Calculated properties

formula  space group  system  theory  result
LiRhSiO4  Pnma, orthorhombic  -  DFT-r2SCAN  B0 150 GPa
Ti5PbC4  P63/mmc, hexagonal  (0001)-oriented surface  DFT-r2SCAN  surface energy per unit area 1.25 J/m^2
Ag5Al  P-62m  -  DFT-r2SCAN  B0 108 GPa
Li2AgAuO2  Fmmm  -  HSEsol  calculated bandgap 2.31 eV